wurtzite GaN (space group P63mc), F on N's site next to Zn on Ga's site, charge +1, Cs symmetry
functional: HSE06 at r2SCAN's lattice
average F–Ga bond length over 3 bonds to the defect F: 2.142 Å